CCSD(T)//ωB97X-D3(BJ) predicts that the gas-phase dissociative electron attachment e⁻ + AlCl(OMe) → AlCl⁻ + OCH3 (remark: not checked against measurements) has a thermodynamic threshold energy at 0 K of 2.70 eV.
HSE06 predicts that the vacancy–hydrogen complex (V_O–H_i) in hafnon (hafnium orthosilicate) (lowest-energy structure taken separately for each charge) (remark: the supercell may bias an open shell's anisotropy; not checked against measurements) has a ∂E^f/∂ε_biax, (001) plane, tensile ε > 0, q = -2, EF = VBM of 30 meV/%, a strain derivative of the defect formation energy for uniaxial stress along [100] (tensile strain positive), charge state -2, EF at the VBM, minimum over defect orientations of -23 meV/% and a maximum strain derivative of the defect formation energy over orientations, uniaxial tension along [100], charge state -2, Fermi level at the VBM of 52 meV/%.
harmonic transition-state theory on rev-vdW-DF2 gives BHCl2* → BCl2* + H* on Ru(0001) (remark: this method missed its lab check on barriers) a lg(k_fwd/s⁻¹) at 200 °C of 12.3, a lg(k_fwd/s⁻¹) at 300 °C of 12.5, a lg(k_fwd/s⁻¹) at 400 °C of 12.7, a log10 of the reverse rate constant in s⁻¹ at 300 °C, per site at unit coverages of 12.1 and a log10 γ at 300 °C, γ = reaction probability per gas-surface collision of 0.0.
r2SCAN gives an O atom (bonded to 2 In and 1 Ga at 1.86 to 2.05 Å) in a-In–Ga–Zn–O with cation ratio In:Ga:Zn = 2:1:2 (pristine, quenched model 1) (remark: such values missed their lab check; a learned potential made the glass) a ¹⁷O quadrupole coupling constant (C_Q) of 5.33 MHz and a η (EFG) of 0.43.
PBE0-D3(BJ)//ωB97X-D3(BJ) gives the gas-phase ion-pair formation e⁻ + Zr(NCO)(OMe)3 → Zr(NCO)(OMe)2⁺ + OCH3⁻ + e⁻ (remark: not checked against measurements) a thermodynamic threshold energy at 0 K of 9.69 eV.
HISS predicts that hydrogen interstitial (H_i) in amorphous In-Ga oxide with In:Ga = 2:1 (average of all samples) (remark: a learned potential made the glass; not checked against measurements) has a (+1/-1) transition level below the conduction band minimum (most stable site for each charge state, hydride only for charge -1) of -0.72 eV.
HSE06 ΔSCF on r²SCAN+rVV10 geometries gives an amorphous SiO2 surface with Si-CH3 species at an areal density of 4.1 nm⁻² (remark: its lab check passed, but had no case like this; one small patch, and a learned potential made the glass) a BE(Si 2p3/2) relative to E_vac for interior atoms ~5 Å beneath the surface (single-line experimental calibration) of 108.10 eV and a BE(O 1s) relative to E_vac for interior atoms ~5 Å beneath the surface (single-line experimental calibration) of 537.28 eV.
transition-state theory on HSE06-D3(BJ)//r²SCAN+rVV10 with a ωB97M-V cluster correction gives the reaction N-H* + SiH3(NMe2) → N-SiH3* + HNMe2 (first ligand exchange) on β-Si3N4(0001) with respective NH2 and NH surface densities of 6.0 and 6.0 nm⁻² (1.50 nm² surface cell) (remark: r2SCAN+rVV10 missed its lab check on barriers) a log10 of the first-order rate constant in s⁻¹ for barrier crossing from the adsorbed state at 300 °C of 1.6 and a log10 of the first-order rate constant in s⁻¹ for barrier crossing from the adsorbed state at 400 °C of 3.1.